First-principles data

r2SCAN+D3(BJ) predicts that NbZrTe4 (No. 12) has a lattice constant a of 15.06 Å, a lattice constant b of 3.817 Å and a lattice constant c of 6.620 Å.

PBEsol predicts that Ga4Mn5V (No. 123) has a theoretical band gap of 0.00 eV.

PBEsol gives SnHgAg2SeSTe2 (No. 8) a volume of 29.1 Å³/atom.

PET-MAD-S 1.6+D3(BJ) (machine-learned potential) predicts that a sheet of ZnAs2F12 (P-1) (2 layers) has a cleavage energy of 0.24 J/m2.

PBEsol gives the (10-10) surface of Sc6FeSe2 (P-62m) (19.0 Å film) a theoretical band gap of 0.00 eV.

r2SCAN predicts that the (311) surface of Ir3V (No. 221) (thickness t = 6.9 Å) has a mean distance to the nearest neighbour of 2.524 Å, a distance between the film's outermost nuclei of 5.466 Å and a shortest distance between two atoms of 2.481 Å.

HSE06 predicts that FePd4 (I4/m) has a net moment of 0.92 μB/atom.

LDA gives the (001) surface of AgNbHf (No. 129) (thickness t = 9.6 Å) (remark: doubtful: it includes the strain energy of another functional's geometry) a surface energy of 3.42 J/m2.